First-principles data

Task: estimate the DFT (r2SCAN) result for MgB4O7 (Pmn21).
Answer: electronic part of the relative permittivity at the r²SCAN level 2.81